Q: What does r2SCAN give for O8 Sc1 Ta2 Y1 (I-4) (on the lattice of YLuTa2O8)?
A: The electron effective mass m* is 2.70 m_0.

Task: estimate the SCC-DFTB+LJ (tight binding) result for n-butane (C4H10) (at 2 GPa) (remark: doubtful).
Answer: electron effective mass m* 1.06 m_0

Task: estimate the optB86b-vdW result for Kr (Im-3m) (at 2 GPa).
Answer: electron effective mass m* 0.40 m_0
In experiments on Kr (solid, Fm-3m) at ambient pressure, the electron mass is 0.5 m_e (from Wannier series of methyl iodide impurity, impurity absorption spectra).

Q: What does HSE06+D3 give for Br2 Ge1 I1 (C2/m) (at 1 GPa)?
A: The electron effective mass m* is 0.96 m_0.